[r²SCAN] F/Mo(100) at a coverage of 1.3 atoms/nm², recoil ejection of F from the surface, kick along the outward normal to the F atom, which has 2 F-Mo bonds to the surface and is outermost, 0.79 nm² cell at 0 K: average F-Mo bond length to the surface before the kick = 2.14 Å, initial Bader charge of the F recoil atom = -0.70 e, average QTAIM charge of the Mo atoms directly bonded to it before the impulse = 0.26 e